Computed values

Crystal  Space group  Case  Functional  Remark  Result
the aqueous equilibrium [Cu(NH2OH)2(H2O)]⁺ + NH2OH ⇌ [Cu(NH2OH)3]⁺ + H2O  -  ligand, in any protonation state: hydroxylamine  ωB97M-V/SMD//B3LYP-D4 with no outer waters  this method missed its lab check; the method's mean absolute error on like measurements is 9.3 log units  log10 of the binding constant at 25 °C 0.7; standard Gibbs energy of reaction at 25 °C -3.9 kJ/mol
LiNbO3-type LiTaO₃  -  Pdᵢ  r2SCAN with HSE06 band edges  a lower state may be missing; less sure for a partly filled d or f shell; a charge may not be stable; the host's gap is unsure; the guest may have taken a host atom's site  transition level above valence band (+3/+2) 2.44 eV; transition level below conduction band (+3/+2) 3.00 eV; transition level above valence band (+2/+1) 3.43 eV; transition level below conduction band (+2/+1) 2.00 eV; transition level above valence band (+1/0) 3.61 eV; transition level below conduction band (+1/0) 1.82 eV
In–O bond cleavage in In(OH)₂(H₂O)-OIn(OH)₂(H₂O) (a cluster model of In₂O₃) by Cl⁻ in aqueous solution  -  plus 3 explicit H2O, etchant conc. 1 M, route beginning with attachment of the incoming group to the metal  ωB97M-V/C-PCM//B3LYP-D4  this method missed its lab check; a structure keeps a stray imaginary mode; includes the metal's uptake of water; the metal may hold too few waters; forms with a further bridge, which can be much lower, were left out  Gibbs energy of the product complex relative to the separated reactants (25 °C) -55.9 kJ/mol
amorphous InZnO_x (In/Zn = 1/3)  -  Zn atom (bonded to 4 O; 2.83 Å from the defect) at an O vacancy (charge 0; the missing O was bonded to 2 In and 1 Zn; nearest metals In at 2.0 Å, In at 2.1 Å, Zn at 2.6 Å, Zn at 2.8 Å and Zn at 3.4 Å)  r²SCAN  such values missed their lab check; a learned potential made the glass; it may ionize in a larger cell  quadrupole coupling C_Q of ⁶⁷Zn 44.5 MHz; field-gradient asymmetry η 0.33
N1 Nb2  P3̄1m  Mn(N), lowest-energy inequivalent site, rich limits bounded by the elemental phases or spontaneous vacancy formation, competing compounds not considered  RPBE on r2SCAN geometries  not checked against measurements  solution energy (Nb-rich, Mn from bulk Mn) 3.23 eV; solution energy (N-rich, Mn from bulk Mn) 5.67 eV
SiO₂(101) (α-cristobalite, 4.9 single silanols/nm²)  -  band of the O-H stretch of weakly hydrogen-bonded OH bonded to Si (the higher in wavenumber of 2 such; 2 modes per cell) at the reacting site before the step O-H* + Mo(NtBu)2(NMe2)2 → O-Mo(NtBu)2(NMe2)* + HNMe2, supercell cross-section 1.6 nm²  r2SCAN+rVV10  such values missed their lab check in r2SCAN+rVV10  harmonic wavenumber (intensity-weighted mean) 3773 cm-1; harmonic wavenumber with D in place of H 2748 cm-1
Ir  Fm3̄m  free-standing (100) nanofilm (thickness 5.01 nm), number of atomic layers N = 26  r²SCAN  not checked against measurements  excess energy over the bulk crystal (0 K) 0.111 eV/atom; excess energy per nominal surface area (0 K) 3.12 J/m²
bulk ZrF4  C2/c  etch reaction ZrF4(s) + 3 HNMe2(g) → ZrF(NMe2)3(g) + 3 HF(g)  ωB97M-V//r2SCAN+rVV10  only r2SCAN+rVV10 has a lab check's verdict  overall reaction energy per atom removed 6.20 eV
reaction WO₂Cl₂* → WOCl₂* + O* on Si-terminated tetragonal WSi₂(112) precovered with 4.8 CH₃ per nm²  -  cell cross-section 1.24 nm^2  rev-vdW-DF2  this method missed its lab check on clean surfaces' barriers; the saddle has no imaginary mode on a rigid slab; the surface itself rearranges; the layer rearranges into a higher form than its reference, and a lower one may exist  energy of the transition state relative to the gas-phase reactant -0.94 eV; energy of the transition state less that on the clean surface, both relative to the gas 0.91 eV
Si self-diffusion along the Σ19 (331)[1-10] symmetric tilt grain boundary in diamond-cubic Si  -  defect charge state 0  DD-PBE0  not checked against measurements; not relaxed in its magnetic state; its electronic state is unsure  migration barrier of the Si vacancy (along [11-6]) 1.58 eV
wurtzite BeO  -  Au(Be)  G0W0@r2SCAN + r2SCAN relaxation energies  spin-orbit coupling matters here, and is left out; less sure for a partly filled d or f shell; the host's gap may be too narrow; not converged with the cell's size; not checked against measurements  transition level above valence band (+1/0) 3.21 eV; transition level above valence band (0/-1) 4.26 eV
Hf1 O4 Zr1  Pc  Y(Hf)-F(O) complex, polar orthorhombic phase, Hf and Zr in alternate (001) planes, charge -1, spin 1/2, on the O site with 1 Hf and 2 Zr at a mean 2.11 Å, about C1 symmetry, nucleus: Zr with 7 O at 2.07 to 2.21 Å, 3.31 Å from the atom with the most spin  r2SCAN on HSE06 geometries  not checked against measurements; this charge is never the stable one  quadrupole coupling eQVzz/h of ⁹¹Zr 12.5 MHz
Al1 N1  P6₃mc  primary knock-on aluminum atom, wurtzite, PKA bonded to 4 N, 192-atom supercell at 0 K, recoil along [-0.52 1 -0.48 0.13], 41° from the nearest bond direction, impact parameter 0.4 Å to the Al atom 3.1 Å ahead, single trajectory at 61.6 eV recoil energy  RPBE on r2SCAN geometries  not checked against measurements  energy stored in the relaxed damage 11.39 eV
Al6 Re1  Cmcm  0.2 at.% Re-rich  RPBE + transition-state theory with r2SCAN vibrations  the same calculation in r2SCAN missed its lab check on diffusion in compounds; a lower path may exist  Arrhenius activation energy at 300 °C of the net-transport (not tracer) diffusivity of Re (along b) 2.46 eV; log10 of the net-transport (not tracer) diffusivity of Re in cm²/s at 100 °C (along b) -35.7; log10 of the net-transport (not tracer) diffusivity of Re in cm²/s at 300 °C (along b) -24.0; log10 of the net-transport (not tracer) diffusivity of Re in cm²/s at 400 °C (along b) -20.8
gaseous W(CO)5(PMe3)  -  name: pentacarbonyl(trimethylphosphine)tungsten  binary-encounter-Bethe (BEB) theory on G0W0 levels//ωB97X-D3(BJ)  not checked against measurements  peak total electron-impact ionization cross section 34.9 Å²; electron energy at the peak of the ionization cross section 78 eV
uncoated RuAl(110) substrate  -  ordered monolayer of the carboxylic acid C7H5F9O2 (R-COOH → RCOO* + ½ H2, R = 1H,1H,2H,2H-perfluorohexyl), 2.28 molecules per square nanometre, with 2 in the computational cell  rev-vdW-DF2  this kind of calculation missed its lab check; r2SCAN+rVV10's magnetism here may be an artefact  monolayer thickness (from the uncoated surface's top atom to the molecules', not counting H) 8.0 Å